{"formula": "Ni4InSb", "sg": "Cmcm", "xc": "r²SCAN", "shear elastic modulus [GPa]": 69, "modulus of elasticity in tension [GPa]": 181}
{"formula": "orthorhombic Sr7In3N2", "sg": "Cmmm, No. 65", "xc": "r²SCAN+rVV10", "mean atomic volume [Å^3/atom]": 29.5}
{"formula": "Ta2NiAs", "sg": "P21/m", "xc": "r²SCAN", "heat of formation [eV atom⁻¹]": -0.46}
{"formula": "Y5Re2O12", "sg": "C2/m", "xc": "r²SCAN, with faces that a learned potential relaxed and DFT didn't", "5 nm particle formation energy from slabs optimized with a machine learning potential rather than DFT [eV atom⁻¹]": -3.031}
{"formula": "Heusler Au2ZrIn", "sg": "Fm-3m", "case": "(110) surface", "xc": "r²SCAN+rVV10", "surface energy per unit area [J/m²]": 1.41}
{"formula": "cubic NbRhSn", "sg": "F-43m, No. 216", "case": "(110) surface", "xc": "r²SCAN+rVV10", "workfunction [eV]": 4.38}
{"formula": "orthorhombic Ba5Ga6O14", "sg": "Cmc21, No. 36", "case": "H_i center", "xc": "r²SCAN", "effective volume of one added hydrogen atom [Å³]": 5.5, "change in total magnetic moment of the cell on adding one H atom [μB]": 0.00}
{"formula": "Zn16SnSi7O32", "sg": "I-4", "xc": "r²SCANh", "calculated band gap [eV]": 3.99}
{"formula": "EuGe2-type CaSi2", "sg": "P-3m1", "xc": "r²SCAN", "K0 [GPa]": 65}
{"formula": "cubic Gd3SnO", "sg": "Pm-3m, No. 221", "xc": "HSE", "calculated band gap [eV]": 0.00}
{"formula": "Ba3Ta2O7", "sg": "I4/mmm", "xc": "r²SCAN, harmonic", "min ω_opt(Γ) (r2SCAN, < 0 if imaginary) [1/cm]": 66, "ω_max(Γ) (r2SCAN, no LO-TO splitting) [1/cm]": 555, "minimum r2SCAN phonon frequency at cell-doubling zone-boundary points (negative if imaginary) [1/cm]": 31, "largest-magnitude imaginary frequency in the r2SCAN phonon spectrum (shown as negative, 0 if none) [1/cm]": 0, "maximum phonon frequency (r2SCAN) [1/cm]": 697, "r2SCAN phonon frequency averaged over all modes [1/cm]": 283}
{"formula": "cubic MnCo", "sg": "Pm-3m, No. 221", "case": "(110) surface", "xc": "the study of adsorption in BEEF-vdW (on RPBE's structures)", "BEEF-vdW error estimate for E_ads(O) [eV]": 0.22}